| Crystal | Space group | Functional | Result |
|---|---|---|---|
| tetragonal Y$_{2}$RhAu | P4/mmm, No. 123 | r2SCAN | Y-site V$_{zz}$ -0.64 ×10²¹ V/m²; asymmetry parameter of the electric field gradient at Y 0.00; Rh-site V$_{zz}$ 1.07 ×10²¹ V/m²; asymmetry parameter of the electric field gradient at Rh 0.00 |
| triclinic RbRuBrCl$_{6}$ | P1, No. 1 | r²SCAN+rVV10 | Rb-site V$_{zz}$ -1.46 ×10²¹ V/m²; asymmetry parameter of the electric field gradient at Rb 0.90; magnitude of C$_{Q}$(Rb) 4.71 MHz; Rb NQR frequency ν$_{NQR}$ (highest line) 2.65 MHz; Ru-site V$_{zz}$ 13.4 ×10²¹ V/m²; asymmetry parameter of the electric field gradient at Ru 0.11 |
| BaSrGeO4 | P212121 | r2SCAN | Ba-site V$_{zz}$ -10.0 ×10²¹ V/m²; asymmetry parameter of the electric field gradient at Ba 0.43; magnitude of C$_{Q}$(Ba) 57.0 MHz; Ba NQR frequency ν$_{NQR}$ (highest line) 29.4 MHz; Sr-site V$_{zz}$ 4.24 ×10²¹ V/m²; asymmetry parameter of the electric field gradient at Sr 0.56 |
| rhombohedral Tl$_{6}$TeO$_{6}$ | R$\bar{3}$, No. 148 | r2SCAN | Tl-site V$_{zz}$ 23.6 ×10²¹ V/m²; asymmetry parameter of the electric field gradient at Tl 0.76; Te-site V$_{zz}$ 0.38 ×10²¹ V/m²; asymmetry parameter of the electric field gradient at Te 0.00; O-site V$_{zz}$ 9.73 ×10²¹ V/m²; asymmetry parameter of the electric field gradient at O 0.13 |
| rhombohedral PtBi$_{2}$Se | R$\bar{3}$m, No. 166 | r²SCAN+rVV10 | Bi-site V$_{zz}$ 10.8 ×10²¹ V/m²; asymmetry parameter of the electric field gradient at Bi 0.00; magnitude of C$_{Q}$(Bi) 110 MHz; Bi NQR frequency ν$_{NQR}$ (highest line) 18.3 MHz; Se-site V$_{zz}$ 4.68 ×10²¹ V/m²; asymmetry parameter of the electric field gradient at Se 0.00 |
| orthorhombic La$_{2}$Ni$_{2}$Ga | Cmmm, No. 65 | r2SCAN | La-site V$_{zz}$ -6.76 ×10²¹ V/m²; asymmetry parameter of the electric field gradient at La 0.64; magnitude of C$_{Q}$(La) 33.7 MHz; La NQR frequency ν$_{NQR}$ (highest line) 6.90 MHz; Ni-site V$_{zz}$ 6.07 ×10²¹ V/m²; asymmetry parameter of the electric field gradient at Ni 0.53 |
| cubic Cs$_{2}$KScBr$_{6}$ | Fm$\bar{3}$m, No. 225 | r²SCAN+rVV10 | Cs-site V$_{zz}$ 0.00 ×10²¹ V/m²; K-site V$_{zz}$ 0.00 ×10²¹ V/m²; Sc-site V$_{zz}$ 0.00 ×10²¹ V/m²; Br-site V$_{zz}$ 10.1 ×10²¹ V/m²; asymmetry parameter of the electric field gradient at Br 0.00; magnitude of C$_{Q}$(Br) 75.5 MHz |
| triclinic FeCo$_{7}$Ni$_{2}$ | P$\bar{1}$, No. 2 | r2SCAN | Fe-site V$_{zz}$ 1.47 ×10²¹ V/m²; asymmetry parameter of the electric field gradient at Fe 0.77; Ni-site V$_{zz}$ -1.24 ×10²¹ V/m²; asymmetry parameter of the electric field gradient at Ni 0.28; magnitude of C$_{Q}$(Ni) 4.84 MHz; Ni NQR frequency ν$_{NQR}$ (highest line) 2.45 MHz |